First-principles data

At the B3LYP-D4/C-PCM level, the third transition state in the aqueous cleavage of the Sn-O bond of Sn(OH)3-OIn(OH)2(H2O) (a cluster model of an oxide of In, Ga, Zn or Sn, such as IGZO or ITO) by H3PO4 (3 further explicit waters, etchant at 1 mol/L, a path on which the metal first binds the new group; at this point: Sn-O breaks) shows a Sn-O bond distance (bond to the leaving group) of 3.168 Å and a magnitude of the imaginary frequency ν‡ of 93 1/cm.
According to ωB97X-D3(BJ), gaseous SnOF⁻ (singlet, anion of: fluorooxotin) has a Sn–O distance of 1.858 Å, a Sn–F distance of 2.045 Å and a ∠F–Sn–O of 104 degrees.
At the B3LYP-D4/C-PCM level, the second transition state in the aqueous cleavage of the Sn-O bond of Sn(OH)3-OGa(OH)2(H2O) (a cluster model of an oxide of In, Ga, Zn or Sn, such as IGZO or ITO) by H3PO4 (3 further explicit waters, etchant at 1 mol/L, a path on which the metal first binds the new group; at this point: 2 H transfers) shows a Sn-O bond distance (bond to the leaving group) of 2.112 Å and a magnitude of the imaginary frequency ν‡ of 683 1/cm.
At the B3LYP-D4/C-PCM level, the third transition state in the aqueous cleavage of the Sn-O bond of Sn(OH)3-OSn(OH)2CH3 (a cluster model of a tin-oxo resist) by H2O2 (keeping its O-O bond) (3 further explicit waters, etchant at 1 mol/L, a path on which the metal first binds the new group; at this point: Sn-O breaks) shows a Sn-O bond distance (bond to the leaving group) of 3.291 Å and a magnitude of the imaginary frequency ν‡ of 61 1/cm.
At the B3LYP-D4/C-PCM level, the intermediate in the aqueous cleavage of the Sn-O bond of Sn(CH3)(OH)2-OSn(OH)2CH3 (a cluster model of a tin-oxo resist) by HBr (3 further explicit waters, etchant at 1 mol/L, its parts already together, a path on which the metal first binds the new group; at this point: with the bond whole and a new group other than water on the metal) shows a Sn-O bond distance (bond to the leaving group) of 2.172 Å, an internuclear separation R(Sn–Br) of the new bond of 2.705 Å and a bond angle between the newly attached and departing groups of 167 degrees.
According to B3LYP-D4/C-PCM, the fourth transition state in the aqueous cleavage of the Sn-O bond of Sn(OH)3-OSi(OH)3 (a cluster model of a silicate of Sn) by HF2⁻ (3 further explicit waters, etchant at 1 mol/L, a path on which the metal first binds the new group; at this point: Sn-O breaks) has a Sn-O bond distance (bond to the leaving group) of 3.298 Å and a magnitude of the imaginary frequency ν‡ of 46 1/cm.
According to ωB97X-D3(BJ), gaseous SnOF2⁺ (doublet, cation of: difluorooxotin) has a Sn–O distance of 1.924 Å, a Sn–F interatomic distance (central atom to ligand) of 1.843 Å, a F-Sn-F bond angle of 116 degrees and a ∠F–Sn–O of 122 degrees.